Computed values

When an O atom (bonded to 1 In and 2 Ga; 2.96 Å from the defect) at interstitial H (charge -1; as a hydroxyl; nearest metals In at 2.6 Å, In at 2.6 Å, Ga at 2.7 Å, Ga at 2.8 Å and Ga at 3.0 Å) in amorphous oxide with a metal composition of In:Ga:Zn = 1:2:1 is calculated with LAK on r²SCAN geometries (remark: such values missed their lab check; a learned potential made the glass; metals trap two of the electrons, and in HSE06 such forms are almost never as stable as charge +1; includes a lasting rearrangement of the glass), the ¹⁷O quadrupolar coupling constant C_Q is 3.95 MHz.